formula; system; theory; remark; r(C···O) of the scissile bond in the transition structure [Å]; magnitude of the TS imaginary frequency with the slab atoms held fixed [1/cm]; net atomic Bader charges summed over the adsorbate in the transition state [e]; zero-point energy correction to the forward activation energy [eV]
surface reaction CCHC(O)O_ads → CCHCO_ads + O_ads on single-crystal Pt(111); -; rev-vdW-DF2; -; 1.88; 305; -0.78; -0.07
reaction HCOOH* → HCO* + OH* on Ir(111) precovered with 1.9 hfac per nm²; 1.61 nm² cell, hfac: hexafluoroacetylacetonate; rev-vdW-DF2; -; 1.96; 244; -0.51; -0.05
HCOOH(ads) → HCO(ads) + OH(ads) on O-covered Ru(0001), initial O coverage 9.8 atoms nm⁻²; 1.02 nm² cell; rev-vdW-DF2; "the barrier may be too high, as the path starts above the reactants' lowest state; the layer rearranges into a higher form than its reference, and a lower one may exist"; 2.09; 195; -0.56; -0.07